Simulation summary

r2SCAN+D3(BJ)-ATM run on Zr3C (R-3m) finished: calculated energy gap = 0.00 eV
SOGGA run on Ta3Ni (Pm-3n) finished: calculated energy gap = 0.00 eV
HSE03 run on MgScPt (P-62m), (10-10) face, 6.1 Å thin film finished: calculated energy gap = 0.00 eV
rSCAN run on Cs2SeS2 (Cmc2_1) finished: calculated energy gap = 1.45 eV
HSE06 run on LuPtP (P-6m2) finished: calculated energy gap = 0.00 eV
GGA-PBEsol run on GaAl7Sb4As4 (Pmm2) finished: calculated energy gap = 0.53 eV
GGA-PBEsol run on Li4SO (P4/mmm) finished: calculated energy gap = 2.61 eV
r2SCAN+SOC run on In2Al3P2As3 (C2) finished: calculated energy gap = 1.76 eV
HSE06+D3(BJ) run on PtTeSe4 (C2/m), nanosheet, 1L nanosheet finished: calculated energy gap = 1.14 eV
HSE06 run on Pd4Au4Bi (C2/m) finished: calculated energy gap = 0.00 eV
HISS run on ZrW4Mo5 (P4/mmm), (101) face, 12.4 Å thin film finished: calculated energy gap = 0.00 eV
HSE06 run on RuCoNiAl (I-4m2) finished: calculated energy gap = 0.00 eV
HSE06 run on BaSnBi2 (Cmcm) finished: calculated energy gap = 0.00 eV
HSE06 run on MoW6Al (C2/m) finished: calculated energy gap = 0.00 eV
HISS run on Ag3CuAl3 (I4mm), (110) face, 8.4 Å thin film finished: calculated energy gap = 0.00 eV
HSE12s run on Hf2Zr7 (P-62m) finished: calculated energy gap = 0.00 eV